Simulation summary

When a (001)-oriented monoclinic SnGe₂ surface (#12) (5.4 Å film, hydrogen-capped) is calculated with PBEsol, the slab thickness between the outermost non-H nuclei is 4.929 Å and the closest contact distance among atoms other than hydrogen is 2.436 Å.

We ran PBE+D3(BJ) on a 2D form of rhombohedral ZnGeBr₆ (#146) (2 layers) (remark: doubtful: the reference from which the result counts may be unsound) and found that its ionization potential is 6.9 eV.

We ran AM05 on neutral In on the As site in cubic ordered InSb₀.₇₅As₀.₂₅ (#215) (32-atom cell) and found that its theoretical energy gap between occupied and unoccupied states is 0.000 eV.

We ran r2SCAN on a (010)-oriented monoclinic Ti₆CN₅ surface (#12) (9.0 Å film) and found that its density of states within about 0.2 eV of the Fermi energy is 0.401 states/eV per atom.

When the (10-11) surface of CaCd2Sb2 (P-3m1) (14.2 Å film) is calculated with PBEsol, the average nearest-neighbor distance ⟨dNN⟩ is 2.881 Å, the slab thickness d between the centres of the outermost atoms is 14.23 Å and the shortest interatomic distance d_min is 2.770 Å.

When a (110)-oriented cubic CdF₂ surface (11.2 Å film) is calculated with LDA, the CBM depth below vacuum is 4.8 eV. As measured, CdF2 (fluorite, Fm-3m) has an electron affinity of 4 eV (single crystal, photoemission yield).

When Ir at the Ru position in rhombohedral RuLaBa₂O₆ (#148) (25% Ir) is calculated with PBE, the maximum site-projected spin moment is 1.864 μB.

We ran MACE-MPA-0 (machine-learned potential) on trigonal Ga₂AlB₃N₃P₃ (#157) and found that its volume is 12 Å³ per atom.

When orthorhombic HgCdMgTe₃ (#44) is calculated with PBEsol (remark: doubtful), the static relative permittivity is 15.

When Pb at the Al position (6-fold site) in monoclinic SnAl₄O₈ (#12) (8.33% Pb) is calculated with AM05, the theoretical max. energy gap near EF is 1.730 eV and the theoretical energy gap between occupied and unoccupied states is 0.000 eV.

When hexagonal Co₃Ti₃Si₂Ge (#174) is calculated with PBE, the crystallographic density Dx is 6.269 g cm⁻³, the average nearest-neighbor distance ⟨dNN⟩ is 2.421 Å, the lattice parameter a is 6.093 Å, the lattice parameter c is 3.701 Å, the average bond length from Ge to its 9 closest atoms is 2.543 Å and the average bond length from Si to its 9 closest atoms is 2.466 Å.

We ran WC on a (112̄0)-oriented film of ordered Mg₀.₅Cd₀.₅S (about 8 Å thick ({110} on the underlying cubic axes), with Te for the outermost S) and found that its CBM depth below vacuum is 3.7 eV.